- wurtzite GaN, Mn_{Ga}–Ca_{Ga}, net magnetization 4 μB (q = -1), 5 μB (q = -2): DD-r²SCAN + one-dimensional multiphonon theory with HSE06 coupling (remark: the pair isn't bound at some charges; other routes probably dominate; such values missed their lab check badly, and real capture can be far faster) direct MPE electron capture cross section at room temperature (initial charge -1) 2.8e-19 cm²